HSE12 run on In₈Sn₃ [C2/m] finished: computed bandgap energy = 0.00 eV